First-principles data

We ran HISS on O_i in low-density a-InGaZnO₄ (ρ = 4.75 g/cm³) (electron chemical potential at the CBM, ½O₂ as the reservoir) (remark: a learned potential made the glass; not checked against measurements, and a related check on crystals missed) and found that its std. dev. of formation energy over sites, q = 0 is 0.22 eV and its std. dev. of formation energy over sites, q = -2 is 0.39 eV.
When an ordered monolayer of the alkyne C10H18 (R-C≡CH → RCC* + ½ H2, R = octyl) on bare Co(0001) (5.44 molecules per nm², 2 per cell) is calculated with rev-vdW-DF2, the N_gauche in the tails is 0 per cell, the average number of molecule–surface bonds is 6 per molecule and the bond length ⟨r(C_mol–Co_surf)⟩ is 2.00 Å.
We ran CCSD(T)//ωB97X-D3(BJ) on the electron-induced ion-pair dissociation of gaseous LaCl₃(AsH₃) into AsH₃⁺ and LaCl₃⁻ (remark: not checked against measurements) and found that its 0 K thermochemical threshold energy is 8.76 eV.
When the fragmentation of adsorbed Al(CH₃)₃Br into Al(CH₃)₂Br and CH₃ adspecies on Al-terminated Al₃Ti(110) is calculated with r²SCAN+rVV10//rev-vdW-DF2 (remark: this method puts whole depositions too far uphill; an adsorbate has partly split), the reaction energy relative to isolated adsorbed species, without coadsorbate interactions is -0.34 eV.